crystal & symmetry & case & method & remark & classical activation energy for electron capture at charge +1, from the CC diagram [eV] \\
\hline
monoclinic HfO₂ & P2₁/c, no. 14 & Hᵢ–La_Hf pair, spin magnetic moments of 1 and 0 μB in charge states +1 and 0, respectively, metastable in charge state 0 & r2SCAN & one charge would lose its carrier to a band; such barriers missed their lab check, and real ones can be far lower & 1.53 \\